CaHgBr2 (calcium mercury bromide) in R-3m, no. 166, (11-20) face, 10.4 Å film by DFT-PBEsol -> mean distance to the nearest neighbour 2.890 Å, distance between the film's outermost nuclei 8.552 Å, shortest distance between two atoms 2.723 Å